First-principles data

Task: estimate the r2SCAN+rVV10 result for Pd-alloyed Al(111), with a top-layer Pd fraction of 0.25 (remark: the added element's arrangement is assumed).
Answer: εd (surface-layer Pd, EF = 0) -3.28 eV